DFT results

formula & space group & system & functional & minimum optical mode frequency at Γ from a machine-learning force field (MLFF, imaginary modes negative) [1/cm] & MLIP highest zone-center phonon frequency without the non-analytical correction [1/cm] & lowest phonon frequency at cell-doubling wavevectors from a machine-learning potential (negative if imaginary) [1/cm] & frequency of the most unstable phonon mode with a machine-learned interatomic potential (negative, or 0 if all modes are stable) [1/cm] & phonon ω_max (MLIP) [1/cm] \\
\hline
Cs3ReO4 & I-42m & - & a learned potential, harmonic, on a structure that the potential relaxed and DFT didn't & 55 & 849 & -27 & -27 & 852 \\
NaAu4In2 & I4/mcm & element: Na & a learned potential, harmonic, on a structure that the potential relaxed and DFT didn't & 41 & 179 & -15 & -15 & 181 \\